Calculated properties

formula  symmetry  system  theory  result
NaICl₂  P6₃/mmc  (101̄0) surface plane, slab thickness = 15.2 Å  GGA-PBEsol  EA 4.7 eV
PtNiSi  P4/nmm  (100) surface plane, slab thickness = 12.4 Å  r2SCAN+rVV10  electron work function 5.0 eV